Simulation summary

## Be₂STe₃Zn₂ in Pmm2, #25
mBJ results
theoretical band gap E_g: 2.38 eV

## Al2B3N5 in Imm2
PBEsol results
theoretical band gap E_g: 2.90 eV

## aluminum orthoniobate (AlNbO₄) in I4̄m2, #119, +2% biaxial strain in the (001) plane, other dimensions held
AM05 results
theoretical band gap E_g: 1.83 eV

## ordered InAs₀.₂Sb₀.₈ in R3m, #160, on the lattice of Ga5AsSb4
PBEsol results
theoretical band gap E_g: 0.00 eV